Simulation summary

1. amorphous In-Ga-Zn oxide (In:Ga:Zn = 2:1:3), Zn atom (bonded to 4 O at 2.03 to 2.14 Å), defect-free, quenched sample 4: r2SCAN with semicore states (remark: such values missed their lab check; a learned potential made the glass) ⁶⁷Zn quadrupole coupling constant (C_Q) 24.6 MHz
2. amorphous Ga-Zn mixed oxide with a molar Ga-to-Zn ratio of 2:1, Zn atom (bonded to 4 O at 1.94 to 2.01 Å), quenched sample no. 4, free of defects: r2SCAN with semicore states (remark: such values missed their lab check; a learned potential made the glass) ⁶⁷Zn quadrupole coupling constant (C_Q) 9.4 MHz
3. amorphous In-Zn oxide (In:Zn = 1:3), Zn atom (bonded to 4 O; 3.10 Å from the defect) at interstitial H (charge -1; as H on metal; nearest metals Zn at 1.6 Å, In at 1.9 Å, Zn at 2.4 Å, Zn at 3.1 Å and Zn at 3.4 Å): HSE06 on r2SCAN geometries (remark: such values missed their lab check; a learned potential made the glass; usually not the lowest form at this charge; the sign means little, as η is near 1) ⁶⁷Zn quadrupole coupling constant (C_Q) -12.7 MHz
4. amorphous In-Zn mixed oxide with a molar In-to-Zn ratio of 1:5, Zn atom (bonded to 4 O at 1.91 to 2.01 Å) (the lower in coupling of 2 such), quenched sample no. 3, free of defects: r2SCAN with semicore states (remark: such values missed their lab check; a learned potential made the glass) ⁶⁷Zn quadrupole coupling constant (C_Q) 17.0 MHz
5. a-InGaZnO (In:Ga:Zn = 1:3:6), Zn atom (bonded to 4 O; 3.86 Å from the defect) at an O vacancy holding one H (charge -1; as H on metal; the missing O was bonded to 2 Ga and 2 Zn; nearest metals Zn at 1.8 Å, Zn at 2.2 Å, Ga at 2.7 Å, Ga at 3.1 Å and Ga at 3.4 Å): HSE06 on r2SCAN geometries (remark: such values missed their lab check; a learned potential made the glass; it may ionize in a larger cell; metals trap two of the electrons, and in HSE06 such forms are almost never as stable as charge +1) ⁶⁷Zn quadrupole coupling constant (C_Q) -28.4 MHz
6. amorphous In-Ga-Zn oxide (In:Ga:Zn = 1:4:1), Zn atom (bonded to 4 O; 3.71 Å from the defect) at an O vacancy (charge 0; the missing O was bonded to 1 In, 1 Ga and 1 Zn; nearest metals In at 2.3 Å, Zn at 2.3 Å, Ga at 2.6 Å, Ga at 2.6 Å and Zn at 3.2 Å): r²SCAN (remark: such values missed their lab check; a learned potential made the glass; it may ionize in a larger cell; includes a lasting rearrangement of the glass; the sign means little, as η is near 1) ⁶⁷Zn quadrupole coupling constant (C_Q) 22.9 MHz, quadrupolar asymmetry 0.92
7. a-InGaZnO (In:Ga:Zn = 5:1:6), Zn atom (neighbours O at 1.91, 1.95 and 2.00 Å; H at 1.71 Å; nearest metal Ga at 2.82 Å; 1.71 Å from the defect) at an O vacancy holding one H (charge -1; as H on metal; the missing O was bonded to 2 In and 2 Zn; nearest metals Zn at 1.8 Å, In at 1.9 Å, In at 1.9 Å, Zn at 2.5 Å and Zn at 3.1 Å): LAK on r2SCAN geometries (remark: such values missed their lab check; a learned potential made the glass; the structure isn't a minimum in HSE06; metals trap two of the electrons, and in HSE06 such forms are almost never as stable as charge +1; the sign means little, as η is near 1) ⁶⁷Zn quadrupole coupling constant (C_Q) -21.0 MHz, quadrupolar asymmetry 0.87
8. amorphous Ga-Zn mixed oxide with a molar Ga-to-Zn ratio of 1:5, Zn atom (bonded to 3 O and 1 H; to 4 O without the defect; 1.64 Å from the defect) at an O vacancy holding two H (charge 0; as two H on metals; the missing O was bonded to 4 Zn; nearest metals Zn at 1.6 Å, Zn at 2.1 Å, Zn at 2.1 Å, Zn at 2.7 Å and Zn at 3.5 Å): HSE06 on r2SCAN geometries (remark: such values missed their lab check; a learned potential made the glass; includes a lasting rearrangement of the glass) ⁶⁷Zn quadrupole coupling constant (C_Q) 15.9 MHz
9. amorphous Ga-Zn oxide (Ga:Zn = 1:2), Zn atom (bonded to 4 O at 1.90 to 2.13 Å), defect-free, quenched sample 7: LAK on r2SCAN geometries (remark: such values missed their lab check; a learned potential made the glass) ⁶⁷Zn quadrupole coupling constant (C_Q) 26.2 MHz
10. amorphous Ga-Zn mixed oxide with a molar Ga-to-Zn ratio of 1:1, Zn atom (bonded to 4 O; 2.11 Å from the defect) at an O vacancy with one H 4.0 Å away (charge -1; as H on metal; the missing O was bonded to 2 Ga and 2 Zn; the metals nearest to the vacant site are Ga at 1.3 Å, Zn at 1.8 Å, Zn at 2.1 Å, Zn at 3.2 Å and Zn at 3.4 Å): HSE06 on r2SCAN geometries (remark: such values missed their lab check; a learned potential made the glass; metals trap two of the electrons) ⁶⁷Zn quadrupole coupling constant (C_Q) -17.0 MHz
11. amorphous In-Ga-Zn oxide (In:Ga:Zn = 1:1:4), Zn atom (bonded to 4 O; 2.33 Å from the defect) at an O vacancy with one H 3.6 Å away (charge -1; as H on metal; the missing O was bonded to 2 In and 2 Zn; the metals nearest to the vacant site are In at 1.8 Å, In at 2.1 Å, Zn at 2.3 Å, Zn at 2.4 Å and In at 3.5 Å): HSE06 on r2SCAN geometries (remark: such values missed their lab check; a learned potential made the glass; it may ionize in a larger cell; metals trap two of the electrons, and in HSE06 such forms are almost never as stable as charge +1) ⁶⁷Zn quadrupole coupling constant (C_Q) 49.8 MHz
12. amorphous In-Zn mixed oxide with a molar In-to-Zn ratio of 1:1, Zn atom (bonded to 5 O; to 4 O without the defect; 2.77 Å from the defect) at interstitial H (charge -1; as a hydroxyl; nearest metals Zn at 2.4 Å, Zn at 2.5 Å, Zn at 2.6 Å, Zn at 2.8 Å and In at 3.3 Å): r²SCAN (remark: such values missed their lab check; a learned potential made the glass; it may ionize in a larger cell; metals trap two of the electrons, and in HSE06 such forms are almost never as stable as charge +1) ⁶⁷Zn quadrupole coupling constant (C_Q) -23.3 MHz, quadrupolar asymmetry 0.80
13. amorphous In-Zn oxide (In:Zn = 1:2), Zn atom (bonded to 4 O; 3.71 Å from the defect) at an O vacancy holding one H (charge +1; as H on metal; the missing O was bonded to 4 Zn; nearest metals Zn at 1.9 Å, Zn at 1.9 Å, Zn at 2.0 Å, Zn at 2.5 Å and Zn at 3.5 Å): LAK on r2SCAN geometries (remark: such values missed their lab check; a learned potential made the glass) ⁶⁷Zn quadrupole coupling constant (C_Q) 17.6 MHz
14. a-InGaZnO (In:Ga:Zn = 1:2:1), Zn atom (bonded to 4 O at 1.93 to 1.97 Å), quenched sample no. 6, free of defects: r2SCAN with semicore states (remark: such values missed their lab check; a learned potential made the glass) ⁶⁷Zn quadrupole coupling constant (C_Q) 13.6 MHz
15. a-InGaZnO4 (cooling rate 3 K/ps), Zn atom (bonded to 3 O and 1 H; to 4 O without the defect; 1.65 Å from the defect) at an O vacancy holding one H (charge -1; as H on metal; the missing O was bonded to 2 In and 1 Zn; nearest metals In at 1.8 Å, In at 1.9 Å, Zn at 2.2 Å, Ga at 3.3 Å and Zn at 3.5 Å): r²SCAN (remark: such values missed their lab check; a learned potential made the glass; it may ionize in a larger cell; metals trap two of the electrons, and in HSE06 such forms are almost never as stable as charge +1; the sign means little, as η is near 1) ⁶⁷Zn quadrupole coupling constant (C_Q) -27.5 MHz, quadrupolar asymmetry 0.98
16. a-InGaZnO (In:Ga:Zn = 2:1:1), Zn atom (bonded to 4 O; 3.10 Å from the defect) at interstitial H (charge +1; as a hydroxyl; nearest metals Ga at 2.4 Å, Ga at 2.6 Å, Ga at 2.8 Å, In at 3.1 Å and Zn at 3.1 Å): r²SCAN (remark: such values missed their lab check; a learned potential made the glass) ⁶⁷Zn quadrupole coupling constant (C_Q) -28.1 MHz, quadrupolar asymmetry 0.77
17. a-InGaZnO (In:Ga:Zn = 4:2:3), Zn atom (bonded to 5 O; to 4 O without the defect; 2.70 Å from the defect) at interstitial H (charge -1; as H on metal; nearest metals Zn at 1.6 Å, In at 2.0 Å, Zn at 2.7 Å, Zn at 2.8 Å and Zn at 3.1 Å): r²SCAN (remark: such values missed their lab check; a learned potential made the glass; usually not the lowest form at this charge; includes a lasting rearrangement of the glass) ⁶⁷Zn quadrupole coupling constant (C_Q) 19.6 MHz, quadrupolar asymmetry 0.89
18. amorphous In-Zn mixed oxide with a molar In-to-Zn ratio of 5:1, Zn atom (bonded to 4 O; 3.17 Å from the defect) at an O vacancy (charge +2; the missing O was bonded to 4 In; nearest metals In at 2.0 Å, In at 2.5 Å, In at 2.9 Å, In at 3.0 Å and Zn at 3.2 Å): LAK on r2SCAN geometries (remark: such values missed their lab check; a learned potential made the glass; includes a lasting rearrangement of the glass) ⁶⁷Zn quadrupole coupling constant (C_Q) 19.6 MHz
19. amorphous Ga-Zn mixed oxide with a molar Ga-to-Zn ratio of 5:1, Zn atom (bonded to 4 O at 1.97 to 2.09 Å), quenched sample no. 8, free of defects: r2SCAN with semicore states (remark: such values missed their lab check; a learned potential made the glass) ⁶⁷Zn quadrupole coupling constant (C_Q) 25.1 MHz
20. a-InGaZnO (In:Ga:Zn = 1:1:2), Zn atom (bonded to 4 O; to 3 O without the defect; 2.48 Å from the defect) at interstitial H (charge -1; as a hydroxyl; nearest metals Zn at 2.4 Å, Zn at 2.5 Å, Zn at 2.5 Å, Ga at 2.5 Å and Zn at 2.9 Å): LAK on r2SCAN geometries (remark: such values missed their lab check; a learned potential made the glass; it may ionize in a larger cell; metals trap two of the electrons, and in HSE06 such forms are almost never as stable as charge +1) ⁶⁷Zn quadrupole coupling constant (C_Q) 24.4 MHz
21. amorphous In-Ga-Zn oxide (In:Ga:Zn = 3:1:1), Zn atom (bonded to 3 O at 1.89 to 1.96 Å), defect-free, quenched sample 8: LAK on r2SCAN geometries (remark: such values missed their lab check; a learned potential made the glass) ⁶⁷Zn quadrupole coupling constant (C_Q) 49.9 MHz